Calculated properties

At the DFT (r2SCAN) level, rhombohedral Mg$_{4}$Pt$_{2}$Ag (R$\bar{3}$m, no. 166) (remark: the crystal is unstable) shows an energy to give off solid Mg of 0.25 eV per Mg atom.